First-principles data

HfTiTa2Si8 [No. 3], under +4.5% shear between [001] and [010]
functional: DFT-PBEsol
D(E) averaged from about 0.4 eV below to about 0.4 eV above E_F: 0.272 states/eV per atom
energy difference ΔE with respect to the unstrained lattice: 9.145 meV per atom
shear stress τ: 4.416 GPa

Bi2Si3O9 [P63/m]
functional: DFT-PBEsol
volume per atom: 13.7 Å³ per atom

HgIn4P4S [No. 160]
functional: HSEsol
calculated smallest direct gap: 1.038 eV

wurtzite MgS [P63mc]
functional: hybrid DFT (HSE06)
length of lattice vector a: 4.026 Å
cell length c: 6.445 Å
mass per unit volume: 2.069 g/cm^3
average nearest-neighbor distance: 2.448 Å
observed: MgS (cubic, Fm-3m): density 2.68 g/cm³ (298 K)

HgGeS [No. 31]
functional: DFT (r2SCAN)
heat of formation: -0.15 eV per atom

V3Co [Pm-3n], -1% biaxial strain in the (110) plane
functional: PET-OMat-S (machine-learned potential)
energy difference ΔE with respect to the unstrained lattice: 2.767 meV per atom
average in-plane stress (σ_xx + σ_yy)/2 (tensile > 0): -3.561 GPa

ZnWO4 [No. 88]
functional: hybrid DFT (HSE06)
calculated E_gap: 3.62 eV

Ca3MgMo4O16 [No. 5]
functional: DFT-PBEsol
heat of formation: -2.52 eV per atom

VZrPt2S8 [P3m1], at 0.5 GPa
functional: HSE06+D3(BJ)
net spin moment: 0.09 μ_B/atom

CmSe2 [No. 129]
functional: DFT (LDA)
calculated E_gap: 0.00 eV

Ca2ZrPdO6 [No. 225]
functional: MACE-MPA-0 (machine-learned potential)
heat of formation: -2.37 eV per atom

Nb3Co4Ge4 [No. 71]
functional: DFT-PBEsol
volume per atom: 13.6 Å³ per atom